{"compound": "MoRbO3F", "space_group": "Cm", "system": "gap: HSE06", "method": "the Bethe-Salpeter equation (on r2SCAN's bands, from HSE06's gap)", "energy of the lowest optically active exciton (with E_g from HSE06) [eV]": 3.52}
{"compound": "RbCaSb", "space_group": "P4/nmm", "system": "gap: HSE06", "method": "the Bethe-Salpeter equation (on r2SCAN's bands, from HSE06's gap)", "energy of the lowest optically active exciton (with E_g from HSE06) [eV]": 2.09}
{"compound": "ilmenite-type NbNaO3", "system": "gap: HSE06", "method": "the Bethe-Salpeter equation (on r2SCAN's bands, from HSE06's gap)", "energy of the lowest optically active exciton (with E_g from HSE06) [eV]": 4.41}
{"compound": "TiHfK4O6", "space_group": "Cm", "system": "gap: HSE06", "method": "the Bethe-Salpeter equation (on r2SCAN's bands, from HSE06's gap)", "energy of the lowest optically active exciton (with E_g from HSE06) [eV]": 3.57}
{"compound": "CaGeP2S6", "space_group": "P21", "system": "gap: HSE06", "method": "the Bethe-Salpeter equation (on r2SCAN's bands, from HSE06's gap)", "energy of the lowest optically active exciton (with E_g from HSE06) [eV]": 3.28}
{"compound": "BaCO3", "space_group": "P63mc", "system": "gap: HSE06", "method": "the Bethe-Salpeter equation (on r2SCAN's bands, from HSE06's gap)", "energy of the lowest optically active exciton (with E_g from HSE06) [eV]": 5.78}
{"compound": "PCl9Te", "space_group": "P4/n", "system": "gap: HSE06", "method": "the Bethe-Salpeter equation (on r2SCAN's bands, from HSE06's gap)", "energy of the lowest optically active exciton (with E_g from HSE06) [eV]": 1.39}
{"compound": "WNbLiO6", "space_group": "R3", "system": "gap: HSE06", "method": "the Bethe-Salpeter equation (on r2SCAN's bands, from HSE06's gap)", "energy of the lowest optically active exciton (with E_g from HSE06) [eV]": 3.89}
{"compound": "TaBiOF6", "space_group": "Pnma", "system": "gap: HSE06", "method": "the Bethe-Salpeter equation (on r2SCAN's bands, from HSE06's gap)", "energy of the lowest optically active exciton (with E_g from HSE06) [eV]": 4.22}
{"compound": "PtK2Te2", "space_group": "Immm", "system": "gap: HSE06", "method": "the Bethe-Salpeter equation (on r2SCAN's bands, from HSE06's gap)", "energy of the lowest optically active exciton (with E_g from HSE06) [eV]": 2.18}
{"compound": "RhCaH7", "space_group": "Cm", "system": "gap: HSE06", "method": "the Bethe-Salpeter equation (on r2SCAN's bands, from HSE06's gap)", "energy of the lowest optically active exciton (with E_g from HSE06) [eV]": 3.28}